Simulation summary

[LAK on r²SCAN geometries] low-density amorphous InGaZnO4 (5.24 g/cm³), Zn atom (bonded to 4 O at 1.86 to 2.39 Å), quenched structure 1, no defects (remark: such values missed their lab check; a learned potential made the glass): C_Q(⁶⁷Zn) = 41.5 MHz